First-principles data

optB88-vdW//rev-vdW-DF2 gives the reaction cyclo[C(CH2CH3)CH2CH2CHCH]* → EtCpH* + H* on Ru(10-15) (EtCpH: 1-ethylcyclopentadiene) (remark: the same calculation in rev-vdW-DF2 missed its lab check) an activation energy from the adsorbed reactant of 0.26 eV.
r2SCAN+rVV10//rev-vdW-DF2 gives the loss of one Br atom from adsorbed BBr3 to the Mo(110) surface, leaving BBr2* and Br* (remark: the same calculation in rev-vdW-DF2 missed its lab check; the saddle is mainly another motion than the bond's breaking; a reactant or product has no intact minimum) an activation energy from the adsorbed reactant of 0.06 eV and a transition-state energy referenced to the vapor-phase reactant of -0.90 eV.
RPBE//rev-vdW-DF2 predicts that the loss of one H atom from adsorbed CH2CHCHC to the Ir(211) surface, leaving CHCHCHC* and H* has an activation energy from the adsorbed reactant of 0.50 eV.
r2SCAN+rVV10//rev-vdW-DF2 predicts that Ti(C2H5)Br3* → TiBr3* + C2H5* on the Al-terminated γ-TiAl (110) surface (remark: the same calculation in rev-vdW-DF2 missed its lab check; the slab's lower magnetic state isn't used) has an activation energy from the adsorbed reactant of 0.74 eV.
optB88-vdW//rev-vdW-DF2 predicts that the reaction SiCl3F* → SiCl3* + F* on Si-terminated C49-TiSi2(021) (axes a < c < b) (remark: the same calculation in rev-vdW-DF2 missed its lab check; DFT didn't follow the whole path) has an activation energy from the adsorbed reactant of 0.54 eV and a transition-state energy referenced to the vapor-phase reactant of 0.09 eV.
rev-vdW-DF2 gives the reaction H2* → 2 H* on Si-terminated tetragonal MoSi2(112) precovered with 3.2 CH per nm² (1.24 nm² cell) (remark: this method missed its lab check on clean surfaces' barriers; the surface itself rearranges) an activation energy from the adsorbed reactant of 0.58 eV, a reverse reaction barrier with respect to separately adsorbed products of 1.87 eV and a transition-state energy referenced to the vapor-phase reactant of 0.50 eV.
r2SCAN+rVV10//rev-vdW-DF2 gives the reaction SiHN(C(CH3)(NCH(CH3)2))(CH(CH3)2)* → iPr-amd* + SiH* on Si-terminated CoSi2(111) (iPr-amd: N,N'-diisopropylacetamidinate) (remark: the same calculation in rev-vdW-DF2 missed its lab check) an activation energy from the adsorbed reactant of 1.11 eV.
RPBE//rev-vdW-DF2 predicts that the reaction SiH3Br* → SiH3* + Br* on Si-terminated TaSi2(10-12) (remark: it probably has a faster way to split; the reactant is unbound in this method, so this means little) has an activation energy from the adsorbed reactant of 0.56 eV.
optB88-vdW//rev-vdW-DF2 gives the reaction Al(CH3)3I* → Al(CH3)2I* + CH3* on Cu(111) (remark: the same calculation in rev-vdW-DF2 missed its lab check; an adsorbate has partly split) an activation energy from the adsorbed reactant of 0.78 eV.
optB88-vdW//rev-vdW-DF2 gives the loss of one H atom from adsorbed CH3OH to the Rh(111) surface, leaving CH3O* and H* (remark: the same calculation in rev-vdW-DF2 missed its lab check) an activation energy from the adsorbed reactant of 0.85 eV and a transition-state energy referenced to the vapor-phase reactant of 0.15 eV.
RPBE//rev-vdW-DF2 predicts that the decomposition of chemisorbed or physisorbed CH3CH2CH2 to surface-bound CH3CHCH2 and H on Ni/Si-terminated NiSi(111) (remark: the barrier may be too low, as DFT didn't follow the whole path) has an activation energy from the adsorbed reactant of 1.61 eV.
RPBE//rev-vdW-DF2 predicts that TaNCl2* → TaCl2* + N* on ε-TaN(10-11) (N-terminated) (remark: the saddle has no imaginary mode on a rigid slab) has an activation energy from the adsorbed reactant of 1.59 eV.
RPBE//rev-vdW-DF2 predicts that the loss of one H atom from adsorbed C2H5 to the Co(0001) surface, leaving C2H4* and H* has an activation energy from the adsorbed reactant of 0.28 eV.
RPBE//rev-vdW-DF2 gives the elementary step SiFI3* + * → SiFI2* + I* on NiSi2(111) with Si termination (remark: the saddle is mainly another motion than the bond's breaking; the reactant is unbound in this method, so this means little) an activation energy from the adsorbed reactant of 0.39 eV.
RPBE//rev-vdW-DF2 predicts that the loss of one H atom from adsorbed CH2C(CH)O to the Pt(111) surface, leaving CH2C(C)O* and H* has an activation energy from the adsorbed reactant of 0.58 eV.
optB88-vdW//rev-vdW-DF2 predicts that the reaction Ti(CH3CH(CH3)O)3(NH)* → Ti(CH3CH(CH3)O)3* + NH* on N/Ti-terminated TiN(100) (remark: the same calculation in rev-vdW-DF2 missed its lab check) has an activation energy from the adsorbed reactant of 2.25 eV.
RPBE//rev-vdW-DF2 predicts that the decomposition of chemisorbed or physisorbed Al(CH3)2ClF to surface-bound Al(CH3)2Cl and F on Al/Ir-terminated IrAl(110) has an activation energy from the adsorbed reactant of 1.02 eV.